Calculated properties

Crystal	System	Method	Nearest-neighbour N_ads–Mo_surf distance [angstrom]	Longest nitrogen-hydrogen bond length in the adsorbate [angstrom]
NH3 on Mo(110) with 12.5 preadsorbed CO per nm²	slab cell with a surface area of 1.12 nm²	rev-vdW-DF2	2.29	1.03